Within r2SCAN+rVV10, triclinic C26H18Cl6FeN10S2 (P-1) is found to have a mh at 5° to [100] of 20 m_e. monoclinic Mg3Pd7P4 (C2/m) was studied in r²SCAN, where its energy width ΔE of the hyperbolic window equals 0.00 eV and its mean interband ε″ (800–2500 nm) equals 36. tetragonal Mg2MoO4 (P4122) was studied in r2SCAN+U, where its separation of the two highest valence bands in the VBM spin channel equals 0.00 eV. Within r2SCAN+U, SrCr2(P2O7)2 (P-1) is found to have a Pugh ratio (K/G) of 1.61, a P-wave velocity VP of 6.56 km/s, a speed of sound (transverse waves) of 3.83 km/s, an average speed of sound of 4.24 km/s, a Debye temp. of 553 K and a minimum lattice thermal conductivity of 1.5 W/m·K. Within r²SCAN, orthorhombic CaPdZn3 (Cmcm) is found to have an ωp of 4.66 eV, an RMS Fermi velocity of 5.61 ×10⁵ m/s, a λ × ρ0 of 13.9 ×10⁻¹⁶ Ω m², a minimum unscreened plasma frequency of 4.03 eV, a maximum plasma frequency of 5.22 eV and a resistivity scaling figure of merit ρλ for the best axis of 11.7 ×10⁻¹⁶ Ω m². monoclinic Pb4SBr6 (Cm) was studied in r2SCAN+rVV10, where its computed energy gap equals 2.46 eV. orthorhombic C6H8N2NiO4S (Cmcm) was studied in r2SCAN+rVV10, where its electron DOS effective mass equals 24 m_e, its effective density of states at the conduction band edge at 300 K equals 3e+21 cm⁻³, its separation between the lowest conduction band and the next one of the same spin equals 0.00 eV, its hole effective mass mp* equals 4.5 m_e, its m*_DOS,h equals 5.0 m_e and its NV (300 K) equals 2.8e+20 cm⁻³. Within r²SCAN, orthorhombic BaCdO2 (Pnma) is found to have a VB1–VB2 splitting of 0.00 eV. trigonal TlGaMo2O8 (P-3m1) was studied in r²SCAN, where its average Bader charge of Tl equals 0.88 e, its average Bader charge of Ga equals 2.13 e, its average Bader charge of Mo equals 2.74 e and its average Bader charge of O equals -1.06 e. Within r²SCAN, monoclinic Ni2VSe4 (C2/m) is found to have a nearest-neighbour bond length d(Ni–Se) of 2.40 Å and a nearest-neighbour bond length d(V–Se) of 2.53 Å. cubic RuIrGaGe (F-43m) was studied in r²SCAN, where its 4p orbital population per Ga atom (occupied states) equals 2.1, its gallium 4p band centre (filled states only, Fermi level at zero) equals -5.48 eV, its 4s orbital population per Ge atom (occupied states) equals 1.3, its germanium 4s band centre (filled states only, Fermi level at zero) equals -10.33 eV, its 4p orbital population per Ge atom (occupied states) equals 2.5 and its germanium 4p band centre (filled states only, Fermi level at zero) equals -5.71 eV. Within r²SCAN, tetragonal Ti4BTe2 (I4/m) is found to have an average Bader charge of Ti of 1.05 e, an average Bader charge of B of -1.71 e and an average Bader charge of Te of -1.24 e. La2Pd5Zn2 (P4/mmm) was studied in r²SCAN, where its real permittivity ε′ at 633 nm equals -0.83 and its imaginary dielectric function ε2(633 nm) equals 13. Within r2SCAN+rVV10, monoclinic MnAuTe2 (P21/m) is found to have a DOS at EF with SOC of 0.29 per eV per atom. Within r²SCAN, monoclinic TiPd3In (C2/c) is found to have a volume per atom of 15.9 Å³ per atom. monoclinic Ti2RhAu6 (C2/m) was studied in r²SCAN, where its magnetic moment equals 0.01 μ_B/atom.